First-principles data

At the r²SCAN + T-matrix and Boltzmann transport level, a C-for-B substitution in c-BN (charge state -1, off-center C, free-carrier scattering neglected) (remark: this method missed its lab check on dopants that give free carriers; the defect's scattering is probably a little low) shows a defect concentration nd that lowers κL by 10% at 300 K of 9.9e+18 cm^-3 and a defect concentration nd that lowers κL by 50% at 300 K of 1.5e+20 cm^-3.
At the r²SCAN on r²SCAN+rVV10 geometries level, a Si atom (in Cl3Si2; bonded to Si, and to 3 O of the surface) of the adsorbed product of the step O-H* + (O)2Si(SiCl3)Cl* → (O)3Si(SiCl3)* + HCl (earlier: Si2Cl6 binds at O-H and loses Cl as HCl, then the grafted group loses Cl as HCl to another O-H; SiCl3 = trichlorosilyl) on amorphous SiO2 with 4.1 OH per nm² (coverage 0.69 per nm²) (remark: one small patch, and a learned potential made the glass; the surface is metastable, as it has a lower form; the product may have lower forms) shows an initial-state Bader charge of Si (no core hole) of 2.52 e, a final-state partial charge on Si from Bader analysis, including the charge of the core hole of 2.12 e and a Bader electrons gained by the adsorbate upon core-hole creation (overestimates the charge transfer) of 0.57.
According to RPBE, C at the Ru(0001)/Ta-terminated WC-type TaN(0001) coincidence interface (solute coverage 1 atom per 1.01 nm², 16:13 coincidence cell, 13.9° rotation, TaN strained 2.2% and 2.2%) (remark: the same calculation in r2SCAN missed its lab check; an idealized interface, with no sites tried inside the TaN; the conductor would break within itself first) has a change in ideal work of separation per segregant atom, Rice-Wang thermodynamic model, segregant on the Ru fracture surface (negative if embrittling) of 0.54 eV.
At the r²SCAN + Boltzmann transport with a constant mean free path level, Ni3Sn-type ZrNi₃ (r2SCAN-relaxed structure) (remark: not checked against measurements) shows a three-axis average of the transverse orbital MR at a field-mean free path product of 100 T nm of 1.6 %, a three-axis average of the transverse orbital MR at a field-mean free path product of 1000 T nm of 53 %, an orbital LMR at B × MFP = 100 T nm (mean of three axes) of 0.58 % and an orbital LMR at B × MFP = 1000 T nm (mean of three axes) of 12 %.
According to HSE06 on r²SCAN geometries, a Ga atom (bonded to 4 O; 3.63 Å from the defect) at an O vacancy (charge +2; the missing O was bonded to 1 In and 2 Zn; nearest metals Zn at 2.6 Å, Zn at 2.7 Å, In at 3.1 Å, Zn at 3.5 Å and Ga at 3.6 Å) in amorphous InGaZnO4 (cooled at 270 K/ps) (remark: such values missed their lab check; a learned potential made the glass; includes a lasting rearrangement of the glass) has a C_Q(⁷¹Ga) of 19.7 MHz.
According to HSE06, yttrium–gadolinium co-doped tetragonal HfO₂ (P42/nmc), on 6.25% and 6.25% of cation sites respectively, with 3.12% of O sites vacant as compensation (unstressed, disorder represented by a single Hf₂₈Y₂Gd₂O₆₂ quasirandom cell) (remark: not checked against measurements; the tetragonal cell is distorted, and is tetragonal only on average) has a pseudocubic short-axis length of 5.123 Å, an intermediate pseudo-cubic cell parameter of 5.124 Å and a maximum pseudocubic lattice parameter of 5.138 Å.
At the r²SCAN+rVV10//rev-vdW-DF2 level, cleavage of CH₂CH* into CH₂* and CH* on γ-TiAl(110) terminated by Al (remark: not checked against measurements; the slab's lower magnetic state isn't used) shows a ΔE_rxn (species adsorbed separately) of -0.83 eV.
According to r2SCAN, O on N's site next to P on Si's site in β-Si3N4 in P63/m (in its lowest form at each charge) (remark: not checked against measurements) has a P_min (q = 0), lowest principal value of the elastic dipole tensor Pij (P > 0 for expansion) of -8.0 eV, a median of the three elastic dipole tensor eigenvalues for the defect with charge 0 (positive when the crystal tends to expand) of 0.6 eV and a highest principal component of the elastic dipole tensor, P_max (charge state 0, positive for expansion of the host) of 7.4 eV.
At the transition-state theory on optB88-vdW//r²SCAN+rVV10 (no better than guessing on published processes) level, the initial uptake of HfCl4 with no inhibitor on bare Cu(111) versus β-Si3N4(0001) with 6.0 OH and 6.0 NH per nm² (precursor at 10 Pa) (remark: r2SCAN+rVV10 missed its lab check on sticking probabilities; first steps on ideal surfaces, not a film's selectivity; the limits are for a further step that takes 1 s or no time; the slab has a lower form; this approach missed its lab check on selectivity; uptake on hydroxylated Si3N4 may be too low) shows a lower end of the estimated range of log10 of the Cu(111) versus hydroxylated Si₃N₄ uptake-rate ratio at 150 °C of -8.1, a lower end of the estimated range of log10 of the Cu(111) versus hydroxylated Si₃N₄ uptake-rate ratio at 250 °C of -9.6, a lower end of the estimated range of log10 of the Cu(111) versus hydroxylated Si₃N₄ uptake-rate ratio at 350 °C of -4.6, an upper limit of log10 of the uptake rate on Cu(111) over that on hydroxylated Si₃N₄ at 150 °C of 6.5, an upper limit of log10 of the uptake rate on Cu(111) over that on hydroxylated Si₃N₄ at 250 °C of 6.2 and an upper limit of log10 of the uptake rate on Cu(111) over that on hydroxylated Si₃N₄ at 350 °C of 6.0.
At the LAK on r²SCAN geometries level, an In atom (neighbours O at 2.09, 2.10, 2.12, 2.15 and 2.28 Å; nearest metal Zn at 3.01 Å; 4.16 Å from the defect) at interstitial H (charge 0; as H on metal; nearest metals Zn at 1.8 Å, Zn at 1.9 Å, In at 2.1 Å, Zn at 2.1 Å and In at 3.2 Å) in amorphous In-Ga-Zn-O (In:Ga:Zn = 5:1:6) (remark: a learned potential made the glass; the structure isn't a minimum in HSE06; this form is never the stable one in HSE06) shows a s-channel spin population in the atom's projector augmented-wave sphere of -0.002 electrons, a p-electron spin moment of the atom within its PAW sphere of 0.002 electrons and a local d spin magnetization in the PAW sphere of 0.003 electrons.
According to optB88-vdW//rev-vdW-DF2, adsorbed CCHCHCCCH₂CH₂CO on Ir(211) (remark: the same calculation in rev-vdW-DF2 missed its lab check) has a formation energy relative to CH₄(g), H₂O(g) and H₂(g) of 6.72 eV.
At the optB88-vdW//r²SCAN+rVV10 level, the reaction HfCp(NMe2)3 → C11H22HfN3* + H* (by C-H scission; HfCp(NMe2)3 = (cyclopentadienyl)tris(dimethylamido)hafnium) at a full inhibitor layer of C6H6 (bound by C6H6 → C6H6*; 2.5 per nm²), less one molecule per cell, on clean Ru(0001) (cell footprint 1.57 nm²) (remark: not checked against measurements; an unconfirmed saddle; the inhibitors move aside, over an unknown barrier) shows a transition-state energy referenced to the reactants at infinite separation of -0.66 eV, an energy barrier with respect to the adsorbed state of 0.76 eV and a shift of the transition-state energy by the inhibitor, inhibited less uninhibited surface, each at its best site of 1.51 eV.
At the HSE06 level, a Ge-for-Hf substitution in ordered Hf₀.₅Zr₀.₅O₂ in P2₁ (alloy with ordered site occupancies) shows a lowest stable charge state of -2 e.
According to rev-vdW-DF2, Al(CH₃)Cl(ads) on NiAl(110) with Al/Ni termination has a nearest surface Ni distance from adsorbate Al of 2.46 Å, a nearest-neighbour distance from adsorbate Al to surface Al of 2.84 Å, a nearest surface Al distance from adsorbate Cl of 2.52 Å, a d_Al–C of the adsorbed species of 1.96 Å, a d_C–H of the adsorbed species of 1.10 Å and a d_Al–Cl of the adsorbed species of 2.27 Å.
At the rev-vdW-DF2 level, Ni3 cluster on defective freestanding 1L-MoS₂, with 1 of every 16 top-face S atoms missing (most favorable adsorption geometry found, cluster unreacted with the surface) (remark: the same calculation in r2SCAN+rVV10 missed its lab check) shows a formation energy per atom with respect to bulk metal of 0.89 eV.
According to r²SCAN+rVV10, the reaction N-H* + ZrCl4 → N-ZrCl3* + HCl (first ligand exchange) on NH₂-functionalized Si(100)-(2×1) with one NH₂/H pair on each dimer, identically oriented throughout the row (calculated in a cell of 1.18 square nanometers) has a Δμz per cell (z outward, surface after the step minus surface before, any gaseous product removed) of -0.73 e Å.
At the r2SCAN level, wurtzite AlN with Zn on 8.33% of the cation sites and Ta on 4.17% of the cation sites (stress-free, one quasi-random Al42Zn4Ta2N48 cell) (remark: the same calculation in r2SCAN+rVV10 missed its lab check) shows a high-frequency relative permittivity ε∞ perpendicular to c of 4.49 and an ε∞,∥ of 4.69.
According to r²SCAN on HSE06 geometries, a B-for-C substitution in 4H-SiC (4H polytype, charge +1, spin 1, on the quasi-cubic site of C, about Cs symmetry, nucleus: Si with 4 C at 1.88 to 1.90 Å, 3.21 Å from the atom with the most spin) (remark: the ground state is unsure) has a Voronoi spin population of the atom of 0.008 electrons.
At the r²SCAN ΔSCF level, an O atom (neighbours In at 2.09 Å (which has 6 O), In at 2.11 Å (6 O), In at 2.19 Å (5 O); 3.45 Å from the defect) at an O vacancy (charge 0; the missing O was bonded to 4 In; nearest metals In at 2.1 Å, In at 2.2 Å, In at 2.6 Å, In at 2.7 Å and Zn at 3.3 Å) in amorphous In-Zn oxide (In:Zn = 5:1) (remark: not checked against measurements; a learned potential made the glass; the structure isn't a minimum in HSE06) shows an O 1s binding energy relative to the average for oxygen in the defect-free film of -0.92 eV.
At the PBEsol ΔSCF on r²SCAN+rVV10 geometries level, a surface Al atom (bonded to 3 N, and to Cl of the adsorbate; 1.7 Å below the adsorbate-free surface's top heavy atom) beside reacted HCl (split into Cl (on Al) and H (on F)) on AlN(0001), with three F for every four top Al atoms (coverage 1.00 per nm²) (remark: its lab check passed, but had no case like this; the slab has an unscreened polarization field; the slab's own field lowers the top's lines by roughly 0.55 eV against the substrate's; other products may be lower) shows an Al 2p3/2 BE shift from the substrate signal of 0.17 eV.
At the HSE06 level, wurtzite-type GaN with magnesium substituted on 8.33% and silicon on 8.33% of the cation sites (zero stress, single Ga₄₀Mg₄Si₄N₄₈ SQS, monodomain state) (remark: the same calculation in r2SCAN+rVV10 missed its lab check) shows a piezoelectric tensor component d33 of 2.8 pm/V, a piezoelectric tensor component d31 of -1.4 pm/V, a piezoelectric tensor component d15 of -3.0 pm/V and a d33,f (clamped film, along c) of 2.06 pm/V.
According to rev-vdW-DF2, Mo(cyclo[CCHCHCHCH]) adsorbed on Mo(111) has a nearest-neighbour distance from adsorbate Mo to surface Mo of 2.48 Å, a nearest surface Mo distance from adsorbate C of 2.17 Å, a r_max(C–C), adsorbate-internal bonds of 1.46 Å and a longest intra-adsorbate Mo-C bond length of 2.61 Å.
According to RPBE//rev-vdW-DF2, the reaction cyclo[CH(SiH2)CHCHCHCH]* → (Cp)* + SiH2* on Ru/Si-terminated CsCl-type RuSi(110) (remark: not checked against measurements) has a ΔE_rxn (species adsorbed separately) of 0.49 eV.
According to a collision-limit estimate on CCSD(T)//PBE0-D3(BJ), the gas-phase reaction NbCl4(NHMe) → NbCl4 + NHMe (remark: not checked against measurements) has an upper-limit estimate of log10(k∞ / s⁻¹) at T = 200 °C of -10.3, an upper-limit estimate of log10(k∞ / s⁻¹) at T = 300 °C of -5.2 and an upper-limit estimate of log10(k∞ / s⁻¹) at T = 400 °C of -1.7.